DFT results

At the r2SCAN level, SrCuSi [#194] (remark: doubtful: the average over energy may be far from the value at the Fermi level itself, and can even change the other way) shows a N(E) within ~0.2 eV of EF of 0.642 states/eV per atom.
According to r2SCAN, Gd5YAg4Al2 [I4/mmm] has a magnetization M of 3.08 μB per atom.